First-principles data

Task: estimate the optB88-vdW//rev-vdW-DF2 result for the elementary step CH3CH2I* ⟶ CH2CH2I* + H* on a Ru(0001) surface precovered with 2,4-dimethylpentadienyl (C7H11) at 1.3 nm⁻² (1.59 nm² cell, dmpd: 2,4-dimethylpentadienyl) (remark: the same calculation in rev-vdW-DF2 missed its lab check on clean surfaces' barriers; the saddle is mainly another motion than the bond's breaking; a reactant or product has no intact minimum; further bonds break past the saddle).
Answer: activation energy (Ea) relative to the adsorbed reactant state 0.20 eV

Q: What does r²SCAN+rVV10//rev-vdW-DF2 give for the reaction Ir(CH2CHCH2)(CO)3* → Ir(CH2CHCH2)(CO)2* + CO* on Ir(211) precovered with 7.7 CO per nm² (1.82 nm² cell) (remark: the same calculation in rev-vdW-DF2 missed its lab check on clean surfaces' barriers; an adsorbed state may be short-lived; it may split as it lands)?
A: The activation energy (Ea) relative to the adsorbed reactant state is 0.05 eV.